r2SCAN+rVV10 gives La2RhSn4 [Amm2] a volume of 26.7 Å³ per atom. r²SCAN predicts that RuPtIn2Sn2 [R-3m] has a density of 9.80 g/cm³, an energy above competing phases of 73 meV/atom, a cohesive energy of 4.19 eV/atom and a states at Fermi level of 0.58 per eV per atom. r²SCAN predicts that Zn3In2S6 [P2/m] has a static permittivity of 9.3. HSE06 gives BaPbBr3Cl [P21/m] a theoretical band gap of 4.25 eV. r²SCAN gives CaAlTaO5 [C2/c] a density of 5.41 g/cm³, an energy above competing phases of 6 meV/atom and a cohesive energy of 6.80 eV/atom. r²SCAN predicts that BeSiN2 (beryllium silicon nitride) [P-4m2] has a net moment of 0.00 μB per atom. HSE06 predicts that Ba2GaSbO6 [Fm-3m] has a theoretical least direct gap of 2.14 eV. HSE06 gives LiTaO2 [P6_3/mmc] a theoretical band gap of 2.72 eV.